Computed values

compound	space group	system	theory	remark	result
2H-barium nickelate	-	scandium-for-nickel substitution (Sc_Ni), substitution level 1/6	r²SCAN	-	computed width of the largest electronic gap close to EF 1.747 eV; computed ε(lowest unoccupied) − ε(highest occupied) 0.000 eV
monoclinic InPt2Sr2	C2/c	(010) facet, 8.9 Å thick film	r²SCAN	-	density of states within about 0.2 eV of the Fermi energy 0.438 states/eV per atom
orthorhombic Na2CsH2F	Immm	-	PET-MAD-S 1.6 (machine-learned potential)	doubtful: it relaxed to a cell whose proportions differ from the given one's by over 8%	K0 22 GPa
monoclinic In6NSb2PAs2	Cm	-	r²SCAN	-	average nearest-neighbor distance around P (CN = 4) 2.593 Å; average nearest-neighbor distance around Sb (CN = 4) 2.811 Å
tetragonal ZnAu4Ba2Ge3	P-4m2	-	HSE06	-	density of states within about 0.4 eV of the Fermi energy 0.352 states/eV per atom; arithmetic mean of the Voigt and Reuss shear moduli 30.03 GPa; Young's modulus (Voigt–Reuss–Hill average) 78.52 GPa; C11 118.0 GPa; C12 27.41 GPa; C13 54.95 GPa
tetragonal PdCaF4	I4/mcm	-	HSE06	doubtful	computed width of the largest electronic gap close to EF 3.394 eV
cubic Co4TaZr	F-43m	iridium-for-cobalt substitution (Ir_Co), substitution level 1/16	AM05	-	density of states within about 0.4 eV of the Fermi energy 1.425 states/eV per atom; DOS spin polarization near EF -18.34 %; net μ_spin per cell 6.782 μ_B; largest atomic spin magnetic moment 0.537 μ_B
monoclinic SnHf3S8	P2/m	free-standing 2D crystal, number of layers: 2	HISS	-	computed lowest direct band-gap energy E_dir 2.633 eV; hole effective mass (harmonic mean over directions) 0.398 m₀
Zn4TeSSe2	Pm	-	Stillinger-Weber (force field)	-	S-wave velocity of the polycrystalline material 2.595 km/s; Debye temperature (elastic) 301.4 K
cubic CrMo	Pm-3m	(110) facet, 12.7 Å thick film	HSE06	-	density of states within about 0.2 eV of the Fermi energy 0.511 states/eV per atom
tetragonal Ga2AuLa3	P4/mmm	(110) facet, 10.6 Å thick film	r²SCAN	-	density of states within about 0.2 eV of the Fermi energy 0.820 states/eV per atom
monoclinic As2Sb2Te2Se	P2_1/m	-	r2SCAN+rVV10	-	mixing enthalpy with respect to R-3m As2Sb2Te3 and R-3m As2Sb2Se3 13.56 meV per atom
triclinic Ga3BNAs3	P1	-	r²SCAN	-	cell length a 3.685 Å; unit-cell parameter b 6.298 Å; lattice parameter c 6.427 Å
tetragonal ordered W0.5Mo0.5Si	P4mm	manganese-for-molybdenum substitution (Mn_Mo), substitution level 1/8	r²SCAN	-	cell length a 3.160 Å; lattice parameter c 5.525 Å; avg. dopant–NN distance (14 neighbors) 2.800 Å; per-atom volume change ΔV/V0 -1.151 %
NiAl2O4	I41/amd	Hg substituting for Al, 1 in 8	r²SCAN	-	density of states within about 0.4 eV of the Fermi energy 0.153 states/eV per atom; DOS spin polarization near EF -71.36 %; net μ_spin per cell 8.997 μ_B; largest atomic spin magnetic moment 1.742 μ_B
HfSi2	C2/c	Ni substituting for Si (next to 6 Hf and 2 Si), 1 in 20	r²SCAN	-	ΔE_sub -0.2 eV